Simulation summary

elemental tin (Sn) [Fm-3m] was studied in PET-MAD-S 1.6 (machine-learned potential), where its relative energy ΔE (β-Sn structure = 0) equals 107.9 meV per atom.